Simulation summary

the gas-phase protolysis Rh(C2H4)2Cp + CH3CH2OH → Rh(CH3CH2O)(C2H4)2 + CpH / transition-state theory with Eckart tunneling on r2SCAN-D4//ωB97X-D3(BJ) (remark: the same calculation in ωB97M-V missed its lab check on rates) / log₁₀ of the rate coefficient in cm³ molecule⁻¹ s⁻¹ at 100 °C in the high-pressure limit: -30.6 / log₁₀ of the rate coefficient in cm³ molecule⁻¹ s⁻¹ at 200 °C in the high-pressure limit: -27.3 / log₁₀ of the rate coefficient in cm³ molecule⁻¹ s⁻¹ at 300 °C in the high-pressure limit: -25.3 / log₁₀ of the rate coefficient in cm³ molecule⁻¹ s⁻¹ at 400 °C in the high-pressure limit: -23.8
gas-phase proton-transfer reaction TiBr3F + HF → TiBr2F2 + HBr / transition-state theory with Eckart tunneling on CCSD(T)//ωB97X-D3(BJ) (remark: the same calculation in ωB97M-V missed its lab check on rates; its basis overbinds saddles with such heavy atoms, so the barrier is probably too low) / log₁₀ of the rate coefficient in cm³ molecule⁻¹ s⁻¹ at 100 °C in the high-pressure limit: -18.8 / log₁₀ of the rate coefficient in cm³ molecule⁻¹ s⁻¹ at 200 °C in the high-pressure limit: -17.6 / log₁₀ of the rate coefficient in cm³ molecule⁻¹ s⁻¹ at 300 °C in the high-pressure limit: -16.8 / log₁₀ of the rate coefficient in cm³ molecule⁻¹ s⁻¹ at 400 °C in the high-pressure limit: -16.2
gas-phase protolysis Ru(MeCp)2 + HCOOH → Ru(HCOO)(MeCp) + MeCpH, MeCpH: 1-methylcyclopentadiene / transition-state theory with Eckart tunneling on r2SCAN-D4//ωB97X-D3(BJ) (remark: the same calculation in ωB97M-V missed its lab check on rates) / log₁₀ of the rate coefficient in cm³ molecule⁻¹ s⁻¹ at 100 °C in the high-pressure limit: -35.8 / log₁₀ of the rate coefficient in cm³ molecule⁻¹ s⁻¹ at 200 °C in the high-pressure limit: -31.1 / log₁₀ of the rate coefficient in cm³ molecule⁻¹ s⁻¹ at 300 °C in the high-pressure limit: -28.1 / log₁₀ of the rate coefficient in cm³ molecule⁻¹ s⁻¹ at 400 °C in the high-pressure limit: -25.9
the gas-phase ligand exchange Ti(N(CH3)2)4 + SiH2I2 → Ti(N(CH3)2)3I + SiH2IN(CH3)2 / transition-state theory with Eckart tunneling on ωB97M-V//ωB97X-D3(BJ) (remark: not checked against measurements; part of the path wasn't followed, so the barrier may be higher; overstated, as the saddle lies below the reactants) / log₁₀ of the rate coefficient in cm³ molecule⁻¹ s⁻¹ at 100 °C in the high-pressure limit: -16.8 / log₁₀ of the rate coefficient in cm³ molecule⁻¹ s⁻¹ at 200 °C in the high-pressure limit: -16.9 / log₁₀ of the rate coefficient in cm³ molecule⁻¹ s⁻¹ at 300 °C in the high-pressure limit: -16.9 / log₁₀ of the rate coefficient in cm³ molecule⁻¹ s⁻¹ at 400 °C in the high-pressure limit: -16.9
insertion reaction SiCl4 + SiHCl → SiHCl2SiCl3 in the gas phase / transition-state theory with Eckart tunneling on PBE0-D3(BJ)//ωB97X-D3(BJ) (remark: the same calculation in ωB97M-V missed its lab check on rates; may be far slower at low pressure) / log₁₀ of the rate coefficient in cm³ molecule⁻¹ s⁻¹ at 100 °C in the high-pressure limit: -13.9 / log₁₀ of the rate coefficient in cm³ molecule⁻¹ s⁻¹ at 200 °C in the high-pressure limit: -14.0 / log₁₀ of the rate coefficient in cm³ molecule⁻¹ s⁻¹ at 300 °C in the high-pressure limit: -13.9 / log₁₀ of the rate coefficient in cm³ molecule⁻¹ s⁻¹ at 400 °C in the high-pressure limit: -13.9
abstraction Ga(C2H5)3(g) + CF3(g) → Ga(CH3CH)(C2H5)2(g) + CHF3(g) / transition-state theory with Eckart tunneling on PW6B95-D3(BJ)//ωB97X-D3(BJ) / log₁₀ of the rate coefficient in cm³ molecule⁻¹ s⁻¹ at 100 °C in the high-pressure limit: -15.8 / log₁₀ of the rate coefficient in cm³ molecule⁻¹ s⁻¹ at 200 °C in the high-pressure limit: -15.5 / log₁₀ of the rate coefficient in cm³ molecule⁻¹ s⁻¹ at 300 °C in the high-pressure limit: -15.2 / log₁₀ of the rate coefficient in cm³ molecule⁻¹ s⁻¹ at 400 °C in the high-pressure limit: -15.0
gas-phase oxidative-addition pathway from Pt(CH3)2 + H2S to PtH(CH3)2(SH) / transition-state theory with Eckart tunneling on r2SCAN-D4//ωB97X-D3(BJ) (remark: the same calculation in ωB97M-V missed its lab check on rates; overstated, as the saddle lies below the reactants; may be far slower at low pressure) / log₁₀ of the rate coefficient in cm³ molecule⁻¹ s⁻¹ at 100 °C in the high-pressure limit: -9.4 / log₁₀ of the rate coefficient in cm³ molecule⁻¹ s⁻¹ at 200 °C in the high-pressure limit: -9.3 / log₁₀ of the rate coefficient in cm³ molecule⁻¹ s⁻¹ at 300 °C in the high-pressure limit: -9.3 / log₁₀ of the rate coefficient in cm³ molecule⁻¹ s⁻¹ at 400 °C in the high-pressure limit: -9.4
gas-phase oxidative-addition pathway from RhH(CO)3 + H2S to RhH2(SH)(CO)3 / transition-state theory with Eckart tunneling on CCSD(T)//ωB97X-D3(BJ) (remark: the same calculation in ωB97M-V missed its lab check on rates; may be far slower at low pressure; its basis overbinds saddles with such heavy atoms, so the barrier is probably too low) / log₁₀ of the rate coefficient in cm³ molecule⁻¹ s⁻¹ at 100 °C in the high-pressure limit: -17.9 / log₁₀ of the rate coefficient in cm³ molecule⁻¹ s⁻¹ at 200 °C in the high-pressure limit: -17.0 / log₁₀ of the rate coefficient in cm³ molecule⁻¹ s⁻¹ at 300 °C in the high-pressure limit: -16.3 / log₁₀ of the rate coefficient in cm³ molecule⁻¹ s⁻¹ at 400 °C in the high-pressure limit: -15.8
the gas-phase abstraction Pt(acac)2 + O → Pt(CH3C(O)CHC(CH2)O)(acac) + OH, acac: acetylacetonate / transition-state theory with Eckart tunneling on ωB97M-V//ωB97X-D3(BJ) (remark: not checked against measurements) / log₁₀ of the rate coefficient in cm³ molecule⁻¹ s⁻¹ at 100 °C in the high-pressure limit: -14.0 / log₁₀ of the rate coefficient in cm³ molecule⁻¹ s⁻¹ at 200 °C in the high-pressure limit: -13.6 / log₁₀ of the rate coefficient in cm³ molecule⁻¹ s⁻¹ at 300 °C in the high-pressure limit: -13.2 / log₁₀ of the rate coefficient in cm³ molecule⁻¹ s⁻¹ at 400 °C in the high-pressure limit: -12.9
insertion reaction SiH2I2 + SiHCl → SiH2ClSiHI2 in the gas phase / transition-state theory with Eckart tunneling on ωB97M-V//ωB97X-D3(BJ) (remark: this method missed its lab check on rates; may be far slower at low pressure) / log₁₀ of the rate coefficient in cm³ molecule⁻¹ s⁻¹ at 100 °C in the high-pressure limit: -15.2 / log₁₀ of the rate coefficient in cm³ molecule⁻¹ s⁻¹ at 200 °C in the high-pressure limit: -15.1 / log₁₀ of the rate coefficient in cm³ molecule⁻¹ s⁻¹ at 300 °C in the high-pressure limit: -14.9 / log₁₀ of the rate coefficient in cm³ molecule⁻¹ s⁻¹ at 400 °C in the high-pressure limit: -14.8
gas-phase oxidative addition WCp2 + H2S → WHCp2(SH) / transition-state theory with Eckart tunneling on ωB97M-V//ωB97X-D3(BJ) (remark: this method missed its lab check on rates; part of the path wasn't followed, so the barrier may be higher; needs a change of spin, so may be far slower; may be far slower at low pressure; a path in another spin may be far faster; strong spin-orbit coupling is left out) / log10 of the high-pressure rate constant k_∞ (cm³ molecule⁻¹ s⁻¹) on the triplet potential energy surface at T = 100 °C: -18.7 / log10 of the high-pressure rate constant k_∞ (cm³ molecule⁻¹ s⁻¹) on the triplet potential energy surface at T = 200 °C: -17.5 / log10 of the high-pressure rate constant k_∞ (cm³ molecule⁻¹ s⁻¹) on the triplet potential energy surface at T = 300 °C: -16.7 / log10 of the high-pressure rate constant k_∞ (cm³ molecule⁻¹ s⁻¹) on the triplet potential energy surface at T = 400 °C: -16.0
gas-phase oxidative-addition pathway from PtCl2(CO)2 + PH3 to PtH(PH2)Cl2(CO)2 / transition-state theory with Eckart tunneling on PBE0-D3(BJ)//ωB97X-D3(BJ) (remark: the same calculation in ωB97M-V missed its lab check on rates; may be far slower at low pressure) / log₁₀ of the rate coefficient in cm³ molecule⁻¹ s⁻¹ at 100 °C in the high-pressure limit: -31.9 / log₁₀ of the rate coefficient in cm³ molecule⁻¹ s⁻¹ at 200 °C in the high-pressure limit: -27.9 / log₁₀ of the rate coefficient in cm³ molecule⁻¹ s⁻¹ at 300 °C in the high-pressure limit: -25.3 / log₁₀ of the rate coefficient in cm³ molecule⁻¹ s⁻¹ at 400 °C in the high-pressure limit: -23.5
gas-phase abstraction Ru(cymene)(tmm) + F → Ru(cyclo[C(C(CH3)2)CHCHC(CH3)CHCH])(tmm) + HF, cymene: p-cymene, tmm: trimethylenemethane / transition-state theory with Eckart tunneling on r2SCAN-D4//ωB97X-D3(BJ) (remark: not checked against measurements; in ωB97M-V at 300 °C it's limited by collisions, so only an upper bound; overstated, as the saddle lies below the reactants) / log₁₀ of the rate coefficient in cm³ molecule⁻¹ s⁻¹ at 100 °C in the high-pressure limit: -9.3 / log₁₀ of the rate coefficient in cm³ molecule⁻¹ s⁻¹ at 200 °C in the high-pressure limit: -9.2 / log₁₀ of the rate coefficient in cm³ molecule⁻¹ s⁻¹ at 300 °C in the high-pressure limit: -9.2 / log₁₀ of the rate coefficient in cm³ molecule⁻¹ s⁻¹ at 400 °C in the high-pressure limit: -9.2
the gas-phase oxidative addition Ru(chd)(CO)2 + HF → RuH(chd)F(CO)2, chd: 1,3-cyclohexadiene / transition-state theory with Eckart tunneling on ωB97M-V//ωB97X-D3(BJ) (remark: this method missed its lab check on rates; may be far slower at low pressure) / log₁₀ of the rate coefficient in cm³ molecule⁻¹ s⁻¹ at 100 °C in the high-pressure limit: -24.1 / log₁₀ of the rate coefficient in cm³ molecule⁻¹ s⁻¹ at 200 °C in the high-pressure limit: -21.8 / log₁₀ of the rate coefficient in cm³ molecule⁻¹ s⁻¹ at 300 °C in the high-pressure limit: -20.3 / log₁₀ of the rate coefficient in cm³ molecule⁻¹ s⁻¹ at 400 °C in the high-pressure limit: -19.2
homogeneous gas reaction in which MoH3Cl2 and SiH4 swap ligands to yield MoH4Cl and SiH3Cl / transition-state theory with Eckart tunneling on ωB97M-V//ωB97X-D3(BJ) (remark: not checked against measurements; a lower saddle may exist) / log₁₀ of the rate coefficient in cm³ molecule⁻¹ s⁻¹ at 100 °C in the high-pressure limit: -22.4 / log₁₀ of the rate coefficient in cm³ molecule⁻¹ s⁻¹ at 200 °C in the high-pressure limit: -20.5 / log₁₀ of the rate coefficient in cm³ molecule⁻¹ s⁻¹ at 300 °C in the high-pressure limit: -19.2 / log₁₀ of the rate coefficient in cm³ molecule⁻¹ s⁻¹ at 400 °C in the high-pressure limit: -18.2
the gas-phase protolysis ReCl5 + (CH3)2NNH2 → Re(CH3N(CH3)NH)Cl4 + HCl / transition-state theory with Eckart tunneling on ωB97M-V//ωB97X-D3(BJ) (remark: this method missed its lab check on rates; overstated, as the saddle lies below the reactants; strong spin-orbit coupling is left out) / log₁₀ of the rate coefficient in cm³ molecule⁻¹ s⁻¹ at 100 °C in the high-pressure limit: -9.5 / log₁₀ of the rate coefficient in cm³ molecule⁻¹ s⁻¹ at 200 °C in the high-pressure limit: -9.5 / log₁₀ of the rate coefficient in cm³ molecule⁻¹ s⁻¹ at 300 °C in the high-pressure limit: -10.0 / log₁₀ of the rate coefficient in cm³ molecule⁻¹ s⁻¹ at 400 °C in the high-pressure limit: -10.6